First-principles data

* TaN (P-62m), molybdenum substituting for tantalum, the lowest of the inequivalent sites, rich limits set by the pure elements or spontaneous vacancies, ignoring other compounds: optB86b-vdW on r2SCAN geometries (remark: not checked against measurements; may not be converged with the cell's size) dissolution energy of Mo from bulk Mo (Ta-rich) 1.66 eV, dissolution energy of Mo from bulk Mo (N-rich) -1.02 eV
* amorphous InGaZnO_x (In/Ga/Zn molar ratio 1/4/1), Ga atom (neighbours O at 1.85, 1.86 and 1.95 Å; H at 1.61 Å; nearest metal Ga at 3.11 Å; 1.61 Å from the defect) at an O vacancy holding two H (charge +2; as one H on metal and a hydroxyl; the missing O was bonded to 2 Ga and 1 Zn; nearest metals Ga at 1.8 Å, Ga at 1.9 Å, Zn at 2.6 Å, Ga at 2.9 Å and Ga at 3.7 Å): LAK on r2SCAN geometries (remark: such values missed their lab check; a learned potential made the glass; the sign means little, as η is near 1) ⁷¹Ga quadrupolar coupling constant C_Q 19.0 MHz, quadrupole asymmetry parameter η 0.97
* amorphous In-Ga-Zn oxide (In:Ga:Zn = 2:1:2), O atom (bonded to 1 Ga and 2 Zn; to 2 Ga and 2 Zn without the defect; 3.56 Å from the defect) at an O vacancy (charge +2; the missing O was bonded to 1 In, 1 Ga and 1 Zn; nearest metals Zn at 2.7 Å, Zn at 2.7 Å, Ga at 2.8 Å, In at 3.1 Å and Ga at 3.6 Å): HSE06 on r2SCAN geometries (remark: such values missed their lab check; a learned potential made the glass; includes a lasting rearrangement of the glass) ¹⁷O QCC (C_Q) 4.25 MHz
* B-for-Si substitution at the CSL interface of B20 CoSi(001) and TiN(111) (N-terminated), substituting on the most compressed Si site, one solute atom per 1.15 nm², matched at 6:15 surface cells, rotated by 0°, TiN strained by 1.5% and -2.4%: r²SCAN (remark: not checked against measurements; an idealized interface, with no sites tried inside the TiN; r2SCAN probably overstates its magnetism; may not be fully relaxed; the host has moments that may be an artifact; the interface was relaxed in a higher electronic state) E_seg relative to a substitutional site in bulk CoSi (negative if bound) -0.78 eV